First-principles data

| Crystal | Space group | System | Functional | Remark | Result | observed |
|---|---|---|---|---|---|---|
| TiFeSb | F-43m, No. 216 | compare: mixture | LDA | - | theoretical E_g (LDA) 0.00 eV | - |
| Pd3Pt5Au4 | P4/mmm, No. 123 | - | r2SCAN | - | mean atomic volume 15.9 Å3/atom | - |
| Ti15S28 | R32, No. 155 | - | r2SCAN+rVV10 | - | mean atomic volume 19.5 Å3/atom | - |
| Rb2MgZn2Sn2S8 | C2, No. 5 | - | HSE06 | - | theoretical direct band gap 2.64 eV; theoretical band gap in the presence of spin-orbit coupling 2.57 eV | - |
| Cs3BiSe4 | P2_12_12_1, No. 19 | - | r2SCAN+rVV10 | - | bulk modulus B 14 GPa | - |
| WMo2C3 | P-62m | - | r2SCAN | - | mean atomic volume 10.4 Å3/atom | - |
| Si2BP | I-42d, No. 122 | - | G0W0 from r2SCAN | - | theoretical lowest direct energy gap at the G0W0 level including spin–orbit interaction 1.07 eV; theoretical difference between the direct and fundamental band gaps (G0W0+SOC) 0.00 eV | - |
| VO2 | P4/nmm, No. 129 | - | r2SCAN | - | maximum atomic magnetic moment μ_max 0.66 μ_B; μ_0M_s 0.00 T; energy change from FM to the most stable non-FM ordering -43.1 meV per magnetic atom | - |
| monoclinic BaBiO3(31-1) | C2/m, No. 12 | - | r2SCAN | with the H2O and NH3 split | E_ads(H2O) − E_ads(NH3) on a metal or metalloid ion -0.45 eV | - |
| CuMnVO4 | Cmcm, No. 63 | - | r2SCAN+U | - | bulk modulus B 121 GPa | - |
| Nb2SbSe2 | P2_1/m, No. 11 | - | r2SCAN+rVV10 | - | theoretical energy band gap 0.00 eV | - |
| ScAl2Ge(112) | I4/mmm, No. 139 | - | r2SCAN | - | workfunction 4.23 eV | - |
| ordered GeSe0.2S0.8 | C2/m, No. 12 | - | r2SCAN | - | magnetization M 0.00 μ_B/atom | - |
| corundum (Al2O3) | - | - | r2SCAN | - | crystallographic density D_x 3.99 g/cc; energy relative to the most stable decomposition products -314 meV per atom; cohesive energy (E_coh) 6.45 eV per atom | density = 3970 kg/m³ (hexagonal), cohesive energy = 6.342 eV per atom (hexagonal, 0 K) |
| La3GdW6O24 | P1 | - | r2SCAN | - | modulus of rigidity (G) 25 GPa; modulus of elasticity in tension 66 GPa | - |
| Sc4NiAu3Pb4 | P6_3mc, No. 186 | - | r2SCAN | - | bulk modulus B 82 GPa | - |